First-principles data

At the r²SCAN+rVV10 level, the tetragonal Ba$_{4}$In$_{2}$Te$_{2}$S$_{5}$(100) surface (space group P4/mbm, tetragonal) (terminated by Ba (out of BaS$_{2}$), with Te, 2 S (out of BaS$_{2}$) and Ba$_{2}$In$_{2}$S beneath, from the bulk band edges) shows an electron affinity (EA) of 1.4 eV.
According to r²SCAN with HSE06 band edges, fluorine incorporated on the oxygen sublattice (FO) in beta-Li$_{3}$TaO$_{4}$ (space group C2/c, monoclinic) (Wyckoff site 8f, x = 0.2, y = 0.12, z = 0.37) (remark: further charges may be stable) has a full width at half maximum of the emission band at 300 K for hole capture at charge 0 of 0.77 eV.
According to r²SCAN+rVV10 with HSE06 band edges, Zn on W's site in 2H-WS2 (space group P63/mmc) (in the growth that favours it most) (remark: further charges may be stable) has a formation energy with the Fermi level at midgap of 3.84 eV.
According to HSE06 hybrid DFT, Li2SeI6 (space group R-3) has a theoretical bandgap in the monolayer limit of 2.52 eV.
According to r²SCAN with HSE06 band edges, N on O's site in Zn3O(SO4)2 (space group P21/m) (site 2e at 0.13 0.25 0.01) has an unpaired-spin count for q = +1 of 2, an unpaired-spin count for q = 0 of 1 and an unpaired-spin count for q = -1 of 0.00.
According to HSE06 hybrid DFT, the cubic Cs$_{2}$NaInF$_{6}$(100) surface (space group Fm$\bar{3}$m, cubic) (terminated by a half-occupied layer of Cs, with F beneath, from the bulk band edges) has an electron affinity (EA) of 0.4 eV.
At the r²SCAN+rVV10 with HSE06 band edges level, S on Sn's site in 4H-SnS2 (space group P63mc) (remark: further charges may be stable) shows an unpaired-spin count for q = +1 of 1 and an unpaired-spin count for q = 0 of 0.00.
According to r²SCAN+U, the double perovskite Ba$_{2}$NiWO$_{6}$(100) surface (terminated by a half-occupied layer of Ba, with O beneath) has an E$_{SS}$ − E$_{V}$ (filled surface states) of 0.18 eV, an energy of the lowest unoccupied surface state below the CBM of 0.68 eV and a directionally averaged tensile surface stress of 2.5 N/m.